Within rev-vdW-DF2, SiH3SiH2SiH2 adsorbed on a silicon-terminated CoSi2(111) slab precovered with 9.0 chlorine atoms per nm² (1.12 nm² cell) (remark: the surface itself rearranges; the layer rearranges into a higher form than its reference, and a lower one may exist; may include a further rebuilding of the surface) is found to have a shortest Si–Co bond length between adsorbate and surface of 2.40 Å, a longest Si-H bond length in the adsorbate of 1.50 Å and a d_max(Si-Si) within the adsorbate of 2.37 Å.